Calculated properties

DD-RSH-CAM predicts that Ta_i in B1 PbSe (remark: this charge state isn't settled) has a nearest-neighbour Ta–Se distance, charge state +5 of 2.44 Å and a nearest-neighbour Ta–Se distance, charge state +4 of 2.45 Å.
DD-RSH-CAM predicts that Ta_Zn in MgZn3Se4 (P-43m, no. 215) (alloy with ordered site occupancies) has a nearest-neighbour Ta–Se distance, charge state 0 of 2.51 Å and an off-center distance of the Ta dopant, charge state 0 of 0.39 Å.